Computed values

## CsRbV$_{2}$N$_{4}$ [No. 216]
DFT (PBEsol) results
birefringence (extraordinary less ordinary index): 0.000

## Sc$_{2}$CrH$_{6}$ [No. 225]
HLE16 results
birefringence (extraordinary less ordinary index): 0.000